First-principles data

Q: What does LDA give for LiCaP in P-62m (+2% biaxial strain in the (0001) plane, other dimensions held)?
A: The direction-averaged hole mass mh (harmonic mean) is 0.313 m₀.

Task: estimate the PBE result for Ta2O5 in Cmmm (ε_biax = +1% in the (100) plane, all other strains zero).
Answer: direction-averaged hole mass mh (harmonic mean) 2.291 m₀, E_strained − E_unstrained 4.538 meV atom⁻¹ and average in-plane stress (tensile positive) 5.333 GPa

In experiments on unstrained SiC (4H, P63mc), the hole mass is 1 m_e (300 K).
Task: estimate the GLLB-SC result for 4H-SiC (ε_biax = -1.5% in the (10-10) plane).
Answer: direction-averaged hole mass mh (harmonic mean) 0.620 m₀

Q: What does PBEsol give for Ti2SnO6 in C222 (remark: doubtful)?
A: The direction-averaged hole mass mh (harmonic mean) is 2.692 m₀.

Experimentally, InSe (γ, R3m) has a hole mass of 0.73 m_e (in the basal plane, photoluminescence).
Task: estimate the LDA (VWN) result for monoclinic InSe in C2/m.
Answer: direction-averaged hole mass mh (harmonic mean) 0.213 m₀

Q: What does PBE+D3(BJ) give for InB5N6 in R32 (remark: doubtful)?
A: The direction-averaged hole mass mh (harmonic mean) is 0.760 m₀.

Task: estimate the PBEsol result for GaAlSb2 in P3m1.
Answer: direction-averaged hole mass mh (harmonic mean) 0.084 m₀

Task: estimate the optB88-vdW result for Hf3ZrO8 in Cmmm (under 5 GPa pressure) (remark: doubtful).
Answer: direction-averaged hole mass mh (harmonic mean) 0.732 m₀

As measured, ZrO2 (Fm-3m) has a Young's modulus of 200 GPa (cubic, ceramic, 293 K), a C11 of 410 GPa (cubic, single crystal) and a C12 of 110 GPa (cubic, single crystal, Y2O3-stabilised, 4-20 wt% Y2O3). As measured, ZrO2 (monoclinic, P21/c) has a shear modulus of 96 GPa (polycrystal, 298 K).
Q: What does r²SCAN+rVV10 give for cubic ZrO2 in Fm-3m?
A: The direction-averaged hole mass mh (harmonic mean) is 0.705 m₀, the modulus of rigidity (Hill average) is 116.4 GPa, the Young's modulus (Voigt–Reuss–Hill average) is 304.1 GPa, the elastic tensor component C11 is 561.5 GPa and the elastic tensor component C12 is 112.2 GPa.

Q: What does PBE give for TaNbO5 in P21/m (+1.12% [100]/[010] shear strain)?
A: The direction-averaged hole mass mh (harmonic mean) is 2.246 m₀.

Q: What does vdW-DF-cx give for Mg2Cd3SeTe4 in R3m?
A: The direction-averaged hole mass mh (harmonic mean) is 0.273 m₀.

Q: What does TPSS give for SrZnPF in P4/nmm?
A: The direction-averaged hole mass mh (harmonic mean) is 0.451 m₀.

Q: What does PBE give for Ge3Si3N8 in R3 (+2.4% biaxial strain in the (10-10) plane, other dimensions held) (remark: doubtful)?
A: The direction-averaged hole mass mh (harmonic mean) is 1.323 m₀ and the E_strained − E_unstrained is 19.33 meV atom⁻¹.

Q: What does PBEsol give for Cu3TeS3Cl in R3m (+3% biaxial strain in the (0001) plane, other dimensions held) (remark: doubtful)?
A: The direction-averaged hole mass mh (harmonic mean) is 0.638 m₀.

Task: estimate the r2SCAN result for marcasite-type OsSb2 (ε_[100] = +2%, uniaxial).
Answer: direction-averaged hole mass mh (harmonic mean) 0.440 m₀, E_strained − E_unstrained 5.866 meV atom⁻¹ and uniaxial stress σ (positive in tension) 4.357 GPa

Q: What does PBEsol+D3(BJ) give for CdI2-type MgCl2?
A: The direction-averaged hole mass mh (harmonic mean) is 0.943 m₀.

Task: estimate the r2SCAN result for MgZn3O4 in Cm (-4.5% biaxial strain in the (100) plane).
Answer: direction-averaged hole mass mh (harmonic mean) 0.845 m₀

Q: What does PBE give for LuNbO4 in P21 (remark: doubtful)?
A: The direction-averaged hole mass mh (harmonic mean) is 1.982 m₀.

Q: What does GLLB-SC give for gamma-Mg2GeO4 (ε_biax = +2% in the (110) plane) (remark: doubtful)?
A: The direction-averaged hole mass mh (harmonic mean) is 1.109 m₀.

Task: estimate the PBEsol result for HfZr2SnO8 in Amm2 (+2.25% [001]/[100] shear strain).
Answer: direction-averaged hole mass mh (harmonic mean) 1.579 m₀, E_strained − E_unstrained -0.262 meV atom⁻¹ and stress in shear -0.066 GPa

Q: What does r2SCAN give for SnSiGe2O8 in P-1 (+1% biaxial strain in the (001) plane, other dimensions held)?
A: The direction-averaged hole mass mh (harmonic mean) is 1.380 m₀, the E_strained − E_unstrained is 2.940 meV atom⁻¹ and the average in-plane stress (tensile positive) is 5.419 GPa.

Task: estimate the PBEsol result for Sc2GaAlO6 in Cm (constrained to the In2GaAlO6 lattice) (remark: doubtful: two programs disagree under PBEsol).
Answer: direction-averaged hole mass mh (harmonic mean) 2.633 m₀

Q: What does rev-vdW-DF2 give for W3MoS8 in Pmm2 (+0.8% biaxial strain in the (010) plane)?
A: The direction-averaged hole mass mh (harmonic mean) is 0.618 m₀.

Q: What does rev-vdW-DF2 give for SnZnTe2 in Pmn21?
A: The direction-averaged hole mass mh (harmonic mean) is 0.401 m₀.